r²SCAN+rVV10 gives the 121Sb Mössbauer spectrum of Cs2RbSnSb2 [Ibam] an isomer shift against InSb (Sb) of -0.01 mm/s, a quadrupole coupling (Sb) of 12.94 mm/s, a field gradient Vzz (Sb) of -29.5 ×10²¹ V/m² and a field gradient's asymmetry (Sb) of 0.59. r²SCAN+rVV10 predicts that Fr2 Pd3 Te4 [Fmmm] has an electron effective mass of 0.71 m_e. r2SCAN gives Co2 Mn1 S4 [Imma] a plasma frequency of 1.80 eV, a rms Fermi velocity of 2.68 ×10⁵ m/s, a resistivity times mean free path of 43.6 ×10⁻¹⁶ Ω m², a lowest plasma frequency of 1.73 eV, a highest plasma frequency of 1.84 eV and a resistivity times mean free path along best axis of 41.8 ×10⁻¹⁶ Ω m². r2SCAN predicts that Co1 Ni2 Sc3 [Cmmm] has a resistivity times mean free path along worst axis of 11.6 ×10⁻¹⁶ Ω m² and a spin polarisation of current of 48 %.